Calculations on Sc4Se3STe2 in C2 with HSE06 hybrid DFT yield a crystallographic density Dx of 4.412 g/cc, a mean nearest-neighbor separation of 2.674 angstrom, a unit-cell parameter a of 6.610 angstrom, a cell parameter along the b axis of 12.66 angstrom, a c-axis length of 6.609 angstrom and a conventional unit cell angle β of 106.6 degrees.
Calculations on Ge3Pb3C2 in R3m with r2SCAN meta-GGA yield a crystallographic density Dx of 8.277 g/cc, a mean nearest-neighbor separation of 2.284 angstrom, a unit-cell parameter a of 3.521 angstrom, a c-axis length of 48.39 angstrom and an average Pb-site bond length (4 nearest neighbors) of 3.069 angstrom.
With r2SCAN meta-GGA, we obtain for Al2PSb in R3m a crystallographic density Dx of 3.465 g/cc, a mean nearest-neighbor separation of 2.468 angstrom, a unit-cell parameter a of 4.116 angstrom, a c-axis length of 40.52 angstrom and an average Al-site bond length (4 nearest neighbors) of 2.528 angstrom.
With r2SCAN meta-GGA, we obtain for Sr2TlGa3P4 in Cm a crystallographic density Dx of 5.003 g/cc, a mean nearest-neighbor separation of 2.572 angstrom, a unit-cell parameter a of 17.34 angstrom, a cell parameter along the b axis of 3.982 angstrom, a c-axis length of 6.912 angstrom and a conventional unit cell angle β of 97.74 degrees.
With r2SCAN meta-GGA, we obtain for CaSr2BaS4 in P2/m a crystallographic density Dx of 3.572 g/cc, a mean nearest-neighbor separation of 3.005 angstrom, a unit-cell parameter a of 7.427 angstrom, a cell parameter along the b axis of 4.289 angstrom, a c-axis length of 7.441 angstrom and a conventional unit cell angle β of 109.4 degrees.
Calculations on Ga3InSbAs3 in Amm2 with r2SCAN meta-GGA yield a crystallographic density Dx of 5.430 g/cc, a mean nearest-neighbor separation of 2.496 angstrom, a unit-cell parameter a of 4.162 angstrom, a cell parameter along the b axis of 8.341 angstrom, a c-axis length of 11.81 angstrom and an average Sb-site bond length (4 nearest neighbors) of 2.632 angstrom.
Calculations on PdZrHg in P4/nmm with DFT (PBEsol) yield a crystallographic density Dx of 11.61 g/cc, a mean nearest-neighbor separation of 2.831 angstrom, a unit-cell parameter a of 3.412 angstrom, a c-axis length of 9.782 angstrom and an average Zr-site bond length (14 nearest neighbors) of 3.106 angstrom.
Calculations on LiAgSrSi2 in I-4m2 with r2SCAN meta-GGA yield a crystallographic density Dx of 4.268 g/cc, a mean nearest-neighbor separation of 2.638 angstrom, a unit-cell parameter a of 4.349 angstrom, a c-axis length of 10.64 angstrom and an average Li-site bond length (4 nearest neighbors) of 2.645 angstrom.